According to SevenNet-0 (machine-learned potential), V2Fe4Ni5Pt (I4mm) has a Γ-point frequency of the computational cell's topmost phonon branch of 282.2 cm^-1 and a ΔH_mix relative to VFe2Pt3 (P4/mmm) and VFe2Ni3 (P4/mmm) of 8.837 meV per atom. At the PBEsol level, a (001)-cut slab of Pb8Te (about 10 Å thick) shows an E_vac − EF of 3.9 eV. According to B1WC, trigonal ZnCd5O6 (#157) has a mean atomic volume of 15 Å^3/atom. At the PBEsol+DMFT level, niobium substituting for cadmium (Nb_Cd) in CdTe (6.25% Nb) shows a largest lasting magnetic moment of any d shell in the paramagnetic regime of 2.492 μB and a highest instantaneous on-site magnetic moment of the d electrons of 2.773 μB. According to r²SCAN, antimony substituting for germanium (Sb_Ge) (site 1 of 3) in orthorhombic La2Pt3HfGe4 (#21) (1 in 12) has a length of lattice vector a of 6.136 Å, a unit-cell edge length b of 6.140 Å, a lattice constant c of 10.89 Å, an average distance from the dopant site to its 4 nearest neighbors of 2.620 Å and a per-atom volume change ΔV/V0 of 1.408 %. According to HSE06, the (100) surface of Ta6Nb5 (C2/m) (11.7 Å film) has a calculated energy gap of 0.0 eV. According to HSE06, a neutral V-on-Ge antisite in V6IrGe (Pm-3) (32-atom cell) has a N(E) within ~0.4 eV of EF of 0.636 states/eV per atom. At the r²SCAN level, tetragonal Hf4PdCu (#123) shows a length of lattice vector a of 3.197 Å, a lattice constant c of 11.10 Å, a calculated density of 12.93 g/cc, an average nearest-neighbor distance ⟨dNN⟩ of 2.858 Å and a shortest interatomic distance of 2.839 Å.